Simulation summary

Cr₂AgK₃O₈ (P3̄m1) by DFT-PBEsol => lowest optical phonon frequency at Γ (imaginary shown as negative) 10.39 cm⁻¹
C15 Zn₂Hf by SevenNet-l3i5 (machine-learned potential) => formation enthalpy -0.23 eV atom⁻¹